one-shot HSE06 on r²SCAN+rVV10 orbitals and geometries predicts that a freestanding (101)-oriented tetragonal ZrO<sub>2</sub> (P42/nmc) thin film with a thickness of 6 cation layers (indexing cell: 3.6 × 3.6 × 5.2 Å, surfaces: bare, defects per 45 Å² cell: 1 Be_Zr and 1 V_O, dopant position: outermost cation layer) (remark: the same calculation in r2SCAN+rVV10 missed its lab check; the doped film is only metastable with the dopants in the middle) has a segregation energy from the film's middle (negative if favorable) of -1.569 eV per Be.